First-principles data

Crystal, System, Functional, Remark, Result
"Si(100)-(2×1) fully covered by NH2–Si–Si–H dimers, all oriented the same way within the row", "etch step (*Si)2(*SiH)Si(NH2) + HBr(g) → (*Si)2SiBr(NH2) + *SiH2 (HBr breaking the Si-Si dimer bond), 1.18 nm² slab model", RPBE//r²SCAN+rVV10, r2SCAN+rVV10 missed its lab check on barriers; a higher saddle may lie on the way; a proton is already shared or passed in the adsorbed state, E_a (from the adsorbed state) 1.42 eV
α-cristobalite SiO2(101) surface with 4.9 single silanol groups/nm², "reaction O-AlMe(OiPr)* + NH2 → O-Al(OiPr)(CH2)* + NH3 (hydrogen abstraction by a radical; following O-H* + AlMe2(OiPr) → O-AlMe(OiPr)* + CH4; the grafted Al is bonded to one O and one OH of the surface), lateral cell size 1.63 nm²", rev-vdW-DF2//r²SCAN+rVV10, not checked against measurements; a higher saddle may lie on the way; a lower path may exist; depends by tenths of an eV on whether the radical is hydrogen-bonded; depends on whether the radical takes a hydrogen bond, activation energy E_a measured from the adsorbed state 0.76 eV
(111)-oriented germanium in which every top surface atom carries one F atom, "etch step H(g) → H (on the site's neighbour Ge), with the surface's Ge-Ge parted (the first reaction of H• near the Ge-Ge back bond of (*Ge)2GeF2; once the site has reacted with 1 F2), 1.25 nm² slab model", r²SCAN+rVV10, this method missed its lab check on barriers; an adsorbed atom starts beneath the surface; another bond may react more easily; no saddle was found; semilocal DFT tends to lower or remove radicals' barriers, kinetic barrier from the starting point of the reaction pathway 0.00 eV
(0001) surface of β-Si3N4 covered with 6.0 F/nm² and 6.0 NH/nm², "ligand transfer F* + SiCl(CH3)3 → Cl* + SiF(CH3)3, which hands Cl to a top Si atom (originally bonded to 3 N and 1 F), A = 1.50 nm² per surface cell", HSE06-D3(BJ)//r²SCAN+rVV10, r2SCAN+rVV10 missed its lab check on barriers, "E_a from the adsorbed state 2.46 eV; apparent activation barrier relative to the separated reactants 1.94 eV; backward barrier from the adsorbed product state 2.36 eV; effective activation energy E_a,eff (largest uphill climb from any state to a later one, desorption included) 2.46 eV"
"Si0.5Ge0.5(100)-(2×1), with one H on each dimer atom", "etch step Cl2(g) → Cl (on the site's neighbour Ge) + Cl (on the site's own Si), with the surface's Si-Ge parted (the first reaction of Cl2 near the Si-Si back bond of (*Ge)(*GeH)(*Si)SiH), at a site with one Si that starts bonded to H at 1.49, Si at 2.36, Ge at 2.40 and Ge at 2.45 Å, 1.22 nm² cell", rev-vdW-DF2//r²SCAN+rVV10, r2SCAN+rVV10 missed its lab check on barriers; another bond may react more easily; one random arrangement of the alloy, E_a (from the adsorbed state) 0.18 eV; transition state energy E_TS referenced to the free reactants -0.13 eV; reverse activation barrier 2.93 eV; overall energy barrier (largest rise from any state to a later one) 0.18 eV
anatase TiO2(001) without adsorbates, "etch step *TiCl + HCl(g) → *TiCl-Cl + H (on 1 O) (HCl splitting its H-Cl bond; once the site has reacted with 1 HCl), A = 1.28 nm² per surface cell", HSE06-D3(BJ)//r²SCAN+rVV10, "not checked against measurements; a barrierless path may exist; a higher saddle may lie on the way; the saddle covers only a later part of the step; the surface is metastable, as it has a lower form", E_a from the adsorbed state 0.43 eV; apparent activation barrier relative to the separated reactants 0.01 eV; overall barrier (largest rise from any state to a later one) 0.43 eV